At the DFT-LDA level, LaAlSi in P-6m2 (on the lattice of LaAlGe) shows a density of states within about 0.2 eV of the Fermi level of 0.163 states/eV per atom. According to GGA-PBEsol, Sr2AgSi in Amm2 has a density of states within about 0.2 eV of the Fermi level of 0.597 states/eV per atom, a mean Fermi velocity of 3.310 10⁵ m/s, a shear modulus (Hill average) of 18.75 GPa, a Young's modulus (Hill average) of 48.17 GPa, a Drude plasma energy (mean over directions) of 2.779 eV and a resistivity times mean free path, ρλ (mean over directions) of 25.90 10⁻¹⁶ Ω m². According to rev-vdW-DF2, SrRhSi in P4/nmm (on the lattice of SrCoSi) has a density of states within about 0.2 eV of the Fermi level of 0.472 states/eV per atom. At the GGA-PBEsol level, cubic CaCd₃ in Pm3̄m shows a density of states within about 0.2 eV of the Fermi level of 0.547 states/eV per atom, a mean Fermi velocity of 8.092 10⁵ m/s, a Drude plasma energy (mean over directions) of 7.499 eV and a resistivity times mean free path, ρλ (mean over directions) of 8.779 10⁻¹⁶ Ω m². According to DFT-LDA, VCo in Pm-3m has a density of states within about 0.2 eV of the Fermi level of 1.544 states/eV per atom, a mean Fermi velocity of 2.409 10⁵ m/s, a spin polarisation near the Fermi level of 25.46 % and a largest spin moment on one atom of 1.021 μB. At the HSE06+D3(BJ) level, 1T-TaSe2 in P-3m1 (+1.6% uniaxial strain along [11-20]) shows a density of states within about 0.2 eV of the Fermi level of 0.395 states/eV per atom, a mean Fermi velocity of 6.775 10⁵ m/s, an energy relative to the unstrained cell of 2.619 meV/atom and a uniaxial stress, positive in tension of 2.564 GPa. According to GGA-PBEsol, hexagonal Au₃Ag₂In in P6̄m2 ([112̄0], [0001] shear strain component = +1.5%) has a density of states within about 0.2 eV of the Fermi level of 0.280 states/eV per atom, an energy relative to the unstrained cell of 0.529 meV/atom and a shear stress of 0.579 GPa. According to GGA-PBEsol, WMo2Pt in P42/mmc (on the lattice of TiMo2Pt) has a density of states within about 0.2 eV of the Fermi level of 0.915 states/eV per atom. According to BEEF-vdW, PdCu5 in P-62m (on the lattice of PdZn5) has a density of states within about 0.2 eV of the Fermi level of 0.372 states/eV per atom. At the WC level, cubic PtIrCu₂ in Fm3̄m (lattice parameters set to PtAgCu₂ values) shows a density of states within about 0.2 eV of the Fermi level of 1.775 states/eV per atom, a mean Fermi velocity of 2.325 10⁵ m/s and a largest spin moment on one atom of 0.000 μB. At the r2SCAN meta-GGA level, rhombohedral Ir₂CuAl₄ in R3̄m ([11̄00], [112̄0] shear strain component = +1.5%) shows a density of states within about 0.2 eV of the Fermi level of 0.233 states/eV per atom, an energy relative to the unstrained cell of 0.850 meV/atom and a shear stress of 1.248 GPa. At the r2SCAN-L level, tetragonal HfCuAl₅ in P4/mmm shows a density of states within about 0.2 eV of the Fermi level of 0.463 states/eV per atom. According to r2SCAN+SOC, rhombohedral BaAuZn₂ in R3̄m has a density of states within about 0.2 eV of the Fermi level of 0.624 states/eV per atom and a mean Fermi velocity of 5.271 10⁵ m/s. At the r2SCAN meta-GGA level, orthorhombic Ge₂SiC in Pmm2 (+3% isotropic strain within the (001) plane) shows a density of states within about 0.2 eV of the Fermi level of 0.196 states/eV per atom, a mean Fermi velocity of 9.109 10⁵ m/s, a Drude plasma energy (mean over directions) of 5.363 eV and a resistivity times mean free path, ρλ (mean over directions) of 17.30 10⁻¹⁶ Ω m². At the DFT-LDA level, orthorhombic Tl₂O₂ClI in Pmm2 shows a density of states within about 0.2 eV of the Fermi level of 0.129 states/eV per atom. According to LAK, tetragonal Hf₂RhAu₃ in P4mm (uniaxial strain ε = +0.5% along [110]) has a density of states within about 0.2 eV of the Fermi level of 0.407 states/eV per atom. According to GGA-PBEsol, tetragonal ScMn₂Si₂ in I4/mmm has a density of states within about 0.2 eV of the Fermi level of 0.578 states/eV per atom, a spin polarisation near the Fermi level of 11.81 % and a largest spin moment on one atom of 1.685 μB. According to HSE06 hybrid DFT, cubic Hf₄CB₃ in Pm3̄m has a density of states within about 0.2 eV of the Fermi level of 0.398 states/eV per atom, a shear modulus (Hill average) of 121.2 GPa, a Young's modulus (Hill average) of 299.9 GPa, an elastic constant C11 of 426.4 GPa, an elastic constant C12 of 72.38 GPa and an elastic constant C44 of 93.62 GPa. At the HSE06 hybrid DFT level, Cu3Sn4 in C2/m shows a density of states within about 0.2 eV of the Fermi level of 0.334 states/eV per atom, a shear modulus (Hill average) of 28.38 GPa, a Young's modulus (Hill average) of 75.38 GPa, a Poisson's ratio (Hill average) of 0.328, a longitudinal speed of sound in a polycrystal of 3.783 km/s and a transverse speed of sound in a polycrystal of 1.913 km/s. At the r2SCAN meta-GGA level, Hf2Ge in I4/mcm (-3% biaxial strain in the (001) plane, other dimensions held) shows a density of states within about 0.2 eV of the Fermi level of 0.376 states/eV per atom, an energy relative to the unstrained cell of 40.18 meV/atom and a mean in-plane stress, positive in tension of -11.89 GPa. According to WC, tetragonal ZrAgGa₂ in P4/mmm has a density of states within about 0.2 eV of the Fermi level of 0.361 states/eV per atom and a mean Fermi velocity of 6.201 10⁵ m/s. According to GGA-PBEsol, Ti3Pt4 in I4/mmm (-0.8% uniaxial strain along [100]) has a density of states within about 0.2 eV of the Fermi level of 0.802 states/eV per atom, an energy relative to the unstrained cell of 0.167 meV/atom and a uniaxial stress, positive in tension of -0.409 GPa. According to HSE06 hybrid DFT, hexagonal TiAuAl in P6̄m2 has a density of states within about 0.2 eV of the Fermi level of 0.435 states/eV per atom and a mean Fermi velocity of 5.539 10⁵ m/s. According to r2SCAN meta-GGA, tetragonal VAgZn₂ in P4/mmm has a density of states within about 0.2 eV of the Fermi level of 0.516 states/eV per atom, a mean Fermi velocity of 4.448 10⁵ m/s, a Drude plasma energy (mean over directions) of 4.714 eV, a Drude plasma energy (in the basal plane) of 4.982 eV, a Drude plasma energy (along c) of 4.126 eV and a resistivity times mean free path, ρλ (mean over directions) of 12.41 10⁻¹⁶ Ω m².